Simulation summary

β-phase Si₃N₄ (0001) surface functionalized with chlorine at 6.0 atoms/nm² and NH at 6.0 groups/nm², etch step (*N)2(*NH)SiCl + HCl(g) + H2O(g) → (*N)2SiCl2···*NH2 + H2O(g) (HCl adding across the Si-N back bond (to *NH), with H2O as the proton's relay), simulation cell of 1.50 nm² / HSE06-D3(BJ)//r²SCAN+rVV10 (remark: not checked against measurements; the by-product is still bonded) / reaction energy (from the separated reactants to the adsorbed products, before desorption): 1.49 eV / desorption energy of the gaseous product: 0.24 eV
initially bare α-Al2O3(1-102), after replacing 8.2 O per nm² by 2 F each, 1.22 nm² cell / HSE06//r²SCAN+rVV10 (remark: a rebuilt layer, which a real surface needn't reach) / shift of the vacuum level from the unmodified surface (against the potential deep in the slab): 2.35 eV
amorphous In-Ga-Zn oxide (In:Ga:Zn = 1:4:1), O atom (of a hydroxyl; neighbours Zn at 2.01 Å (which has 4 O), Ga at 2.01 Å (5 O); H at 0.966 Å; 0.97 Å from the defect) at interstitial H (charge +1; as a hydroxyl; nearest metals Ga at 2.4 Å, Ga at 2.4 Å, Zn at 2.4 Å, Ga at 2.8 Å and Zn at 3.1 Å) / r²SCAN ΔSCF (remark: a learned potential made the glass; without the cell's charged background, about 0.2 eV higher per unit of positive charge) / core-level O 1s binding-energy shift (relative to its element's mean in the defect-free film): 1.58 eV
thermal ALD of ScSi on Sc/Si-terminated ScSi(010) (axes c < a < b) from Sc(Me-amd)3, then Si2H6, doses: 10 Pa for 2 s then 100 Pa for 10 s, with 5 s purges, Me-amd: N,N'-dimethylacetamidinate / a mean-field microkinetic model on rev-vdW-DF2 (worse than guessing on published processes) (remark: this model missed its lab check; the model has no silicide that is richer in Si; the model has no sink for the precursor's carbon, so any that stays limits growth; no growth of ScSi, with solid C favoured; that may be false, as this functional puts deposition too far uphill) / net Sc growth per cycle (200 °C): 0.00 atoms/nm² / net Sc growth per cycle (300 °C): 0.00 atoms/nm²